Relaxed structures from a DFT study of B on Ge's site next to P on Si's site in SiGe (F-43m); an ordered alloy

They can include metastable forms, forms that only their symmetry keeps from distorting, and reference structures, such as a clean host or a free molecule. Many lattices were held, and may come from another functional. Learned potentials proposed many of the starting structures, and made any amorphous part.

A supercell with the defect (1 B, 31 Ge, 1 P and 31 Si atoms), relaxed in r2SCAN:
64
Lattice="-0.0001 0 -11.0936 11.0935 0 0.0001 0 -11.0935 0" pbc="T T T"
Ge 2.719 -8.366 -11.074
Ge 0 -5.554 -11.09
Ge 5.547 -5.547 -11.085
Ge 8.366 -2.719 -11.074
Ge 5.554 0 -11.09
Si 1.227 -9.876 -9.885
Si 9.877 -1.227 -9.886
Si 6.94 -9.703 -9.702
Si 4.137 -6.954 -9.707
Si 9.703 -6.94 -9.703
Si 1.36 -4.146 -9.701
Si 6.954 -4.137 -9.707
Si 4.146 -1.361 -9.701
Ge 2.717 -11.065 -8.363
Ge 0.006 -8.38 -8.381
Ge 11.065 -2.717 -8.363
Ge 8.38 -0.006 -8.381
Ge 5.546 -8.32 -8.318
Ge 2.773 -5.545 -8.324
Ge 8.321 -5.546 -8.318
Ge 5.545 -2.773 -8.324
Si 4.137 -9.707 -6.952
Si 1.376 -6.957 -6.958
Si 9.707 -4.137 -6.952
Si 6.957 -1.377 -6.958
Si 9.699 -9.699 -6.948
Si 6.932 -6.932 -6.932
Si 4.159 -4.159 -6.932
Si 1.383 -1.382 -6.947
Ge 11.088 -11.088 -5.558
Ge 2.768 -2.767 -5.552
Ge 5.542 -11.087 -5.543
Ge 2.774 -8.324 -5.541
Ge 8.32 -8.32 -5.543
Ge 5.547 -5.547 -5.545
Ge 11.088 -5.542 -5.543
Ge 8.324 -2.774 -5.541
Si 1.356 -9.697 -4.154
Si 4.16 -6.932 -4.158
Si 6.932 -4.16 -4.158
Si 9.697 -1.357 -4.154
Si 6.952 -9.711 -4.138
Si 9.711 -6.952 -4.138
Si 1.398 -4.136 -4.138
Si 4.136 -1.398 -4.138
Ge 5.544 -8.326 -2.771
Ge 2.769 -5.551 -2.769
Ge 8.326 -5.544 -2.772
Ge 5.551 -2.769 -2.768
Ge 2.723 -11.085 -2.731
Ge 8.365 -11.074 -2.713
Ge 11.074 -8.365 -2.713
Ge 11.085 -2.723 -2.731
Si 4.149 -9.703 -1.364
Si 6.96 -6.961 -1.377
Si 1.386 -6.942 -1.385
Si 4.14 -4.14 -1.398
Si 9.702 -4.149 -1.364
Si 6.942 -1.387 -1.385
Si 9.887 -9.887 -1.22
P 1.236 -1.237 -1.239
Ge 8.383 -8.383 0.001
Ge 2.73 -2.731 0
B 0.038 -0.037 -0.016

A supercell with the defect (1 B, 31 Ge, 1 P and 31 Si atoms), relaxed in HSE06:
64
Lattice="-0.0001 0 -11.0936 11.0935 0 0.0001 0 -11.0935 0" pbc="T T T"
Ge 2.717 -8.367 -11.073
Ge 0 -5.554 -11.09
Ge 5.547 -5.547 -11.084
Ge 8.368 -2.717 -11.073
Ge 5.554 0 -11.09
Si 1.224 -9.879 -9.889
Si 9.88 -1.224 -9.89
Si 6.94 -9.703 -9.703
Si 4.136 -6.954 -9.708
Si 9.703 -6.94 -9.703
Si 1.359 -4.145 -9.701
Si 6.954 -4.136 -9.708
Si 4.145 -1.359 -9.701
Ge 2.715 -11.064 -8.364
Ge 0.007 -8.382 -8.383
Ge 11.064 -2.714 -8.364
Ge 8.383 -0.007 -8.383
Ge 5.546 -8.321 -8.318
Ge 2.773 -5.545 -8.323
Ge 8.321 -5.546 -8.318
Ge 5.545 -2.773 -8.323
Si 4.136 -9.707 -6.953
Si 1.375 -6.958 -6.959
Si 9.707 -4.136 -6.953
Si 6.958 -1.376 -6.959
Si 9.699 -9.699 -6.948
Si 6.932 -6.932 -6.932
Si 4.159 -4.159 -6.932
Si 1.382 -1.382 -6.947
Ge 11.089 -11.089 -5.557
Ge 2.768 -2.768 -5.551
Ge 5.543 -11.088 -5.543
Ge 2.774 -8.324 -5.541
Ge 8.32 -8.32 -5.543
Ge 5.547 -5.547 -5.545
Ge 11.088 -5.542 -5.543
Ge 8.324 -2.773 -5.541
Si 1.356 -9.697 -4.153
Si 4.16 -6.931 -4.159
Si 6.931 -4.16 -4.159
Si 9.697 -1.356 -4.153
Si 6.952 -9.711 -4.137
Si 9.711 -6.952 -4.138
Si 1.397 -4.135 -4.137
Si 4.135 -1.397 -4.137
Ge 5.544 -8.327 -2.771
Ge 2.769 -5.551 -2.768
Ge 8.326 -5.544 -2.771
Ge 5.551 -2.769 -2.768
Ge 2.72 -11.087 -2.727
Ge 8.367 -11.073 -2.71
Ge 11.073 -8.367 -2.71
Ge 11.087 -2.72 -2.727
Si 4.148 -9.703 -1.364
Si 6.96 -6.961 -1.376
Si 1.386 -6.942 -1.386
Si 4.138 -4.138 -1.398
Si 9.702 -4.148 -1.364
Si 6.942 -1.386 -1.386
Si 9.892 -9.891 -1.217
P 1.237 -1.237 -1.239
Ge 8.386 -8.386 0
Ge 2.728 -2.728 0
B 0.043 -0.041 -0.02

A supercell with the defect (1 B, 31 Ge, 1 P and 31 Si atoms), relaxed in PBEsol:
64
Lattice="-0.0001 0 -11.0936 11.0935 0 0.0001 0 -11.0935 0" pbc="T T T"
Ge 2.716 -8.369 -11.071
Ge 8.39 -8.39 -11.092
Ge 0.001 -5.554 -11.09
Ge 5.548 -5.548 -11.085
Ge 8.369 -2.716 -11.071
Ge 5.554 -0.001 -11.09
Si 1.219 -9.884 -9.897
Si 9.884 -1.22 -9.897
Si 6.94 -9.704 -9.702
Si 4.136 -6.955 -9.708
Si 9.703 -6.94 -9.702
Si 1.358 -4.144 -9.699
Si 6.954 -4.136 -9.708
Si 4.144 -1.358 -9.699
Ge 2.712 -11.059 -8.365
Ge 0.008 -8.385 -8.387
Ge 11.059 -2.711 -8.365
Ge 8.386 -0.008 -8.387
Ge 5.546 -8.32 -8.318
Ge 2.773 -5.544 -8.323
Ge 8.32 -5.545 -8.318
Ge 5.545 -2.773 -8.323
Si 4.135 -9.706 -6.953
Si 1.375 -6.96 -6.961
Si 9.706 -4.135 -6.953
Si 6.959 -1.375 -6.961
Si 9.698 -9.699 -6.95
Si 6.932 -6.932 -6.931
Si 4.159 -4.159 -6.931
Si 1.382 -1.382 -6.948
Ge 11.088 -11.087 -5.559
Ge 2.767 -2.767 -5.552
Ge 5.542 -11.087 -5.544
Ge 2.774 -8.323 -5.54
Ge 8.32 -8.321 -5.542
Ge 5.547 -5.547 -5.545
Ge 11.087 -5.542 -5.544
Ge 8.323 -2.773 -5.54
Si 1.353 -9.695 -4.154
Si 4.16 -6.931 -4.157
Si 6.931 -4.16 -4.157
Si 9.695 -1.353 -4.154
Si 6.953 -9.713 -4.136
Si 9.713 -6.953 -4.137
Si 1.396 -4.134 -4.136
Si 4.134 -1.396 -4.136
Ge 5.544 -8.327 -2.771
Ge 2.769 -5.551 -2.768
Ge 8.327 -5.544 -2.771
Ge 5.551 -2.768 -2.768
Ge 2.718 -11.084 -2.728
Ge 8.369 -11.071 -2.706
Ge 11.071 -8.368 -2.706
Ge 11.085 -2.718 -2.728
Si 4.149 -9.702 -1.363
Si 6.964 -6.964 -1.375
Si 1.387 -6.943 -1.385
Si 4.138 -4.138 -1.397
Si 9.702 -4.149 -1.363
Si 6.943 -1.387 -1.385
Si 9.898 -9.898 -1.209
P 1.234 -1.234 -1.236
Ge 2.727 -2.727 0
B 0.051 -0.051 -0.026

A supercell with the defect (1 B, 31 Ge, 1 P and 31 Si atoms), relaxed in RPBE:
64
Lattice="-0.0001 0 -11.0936 11.0935 0 0.0001 0 -11.0935 0" pbc="T T T"
Ge 2.715 -8.369 -11.071
Ge 0 -5.554 -11.09
Ge 5.549 -5.549 -11.085
Ge 2.73 -2.73 -11.092
Ge 8.369 -2.715 -11.071
Ge 5.554 0 -11.09
Si 1.217 -9.885 -9.897
Si 9.885 -1.217 -9.897
Si 6.94 -9.704 -9.702
Si 4.135 -6.955 -9.708
Si 9.703 -6.94 -9.702
Si 1.358 -4.144 -9.698
Si 6.955 -4.136 -9.708
Si 4.144 -1.358 -9.699
Ge 2.71 -11.058 -8.366
Ge 0.009 -8.385 -8.387
Ge 11.058 -2.71 -8.366
Ge 8.385 -0.009 -8.387
Ge 5.545 -8.32 -8.318
Ge 2.773 -5.544 -8.323
Ge 8.32 -5.545 -8.318
Ge 5.544 -2.772 -8.323
Si 4.135 -9.707 -6.953
Si 1.374 -6.96 -6.961
Si 9.707 -4.135 -6.953
Si 6.96 -1.375 -6.961
Si 9.698 -9.699 -6.949
Si 6.932 -6.932 -6.931
Si 4.159 -4.159 -6.931
Si 1.382 -1.382 -6.948
Ge 11.088 -11.088 -5.559
Ge 2.767 -2.767 -5.552
Ge 5.543 -11.088 -5.544
Ge 2.773 -8.323 -5.54
Ge 8.32 -8.32 -5.542
Ge 5.547 -5.547 -5.545
Ge 11.088 -5.543 -5.544
Ge 8.323 -2.773 -5.54
Si 1.354 -9.694 -4.154
Si 4.16 -6.931 -4.158
Si 6.931 -4.16 -4.157
Si 9.695 -1.354 -4.153
Si 6.954 -9.714 -4.136
Si 9.714 -6.954 -4.136
Si 1.396 -4.135 -4.137
Si 4.135 -1.396 -4.137
Ge 5.544 -8.326 -2.771
Ge 2.768 -5.551 -2.768
Ge 8.326 -5.544 -2.771
Ge 5.551 -2.768 -2.768
Ge 2.721 -11.083 -2.731
Ge 8.369 -11.07 -2.706
Ge 11.07 -8.369 -2.706
Ge 11.084 -2.72 -2.731
Si 4.149 -9.702 -1.364
Si 6.965 -6.965 -1.374
Si 1.387 -6.943 -1.385
Si 4.139 -4.139 -1.397
Si 9.702 -4.149 -1.363
Si 6.943 -1.387 -1.385
Si 9.899 -9.899 -1.208
P 1.234 -1.234 -1.235
Ge 8.39 -8.39 0
B 0.047 -0.047 -0.024
